{"formula": "initially bare Si(111)-(2×2) adatom–rest-atom surface after adsorption of 5.9 HF per nm²", "case": "removal of one surface atom as SiF4(g), surface unit cell of 1.53 nm²", "xc": "r²SCAN+rVV10", "remark": "not checked against measurements; a rebuilt layer, which a real surface needn't reach; an upper bound", "E_rem, lowest value among the sites found, any ligands sourced from the surface [eV]": 7.14}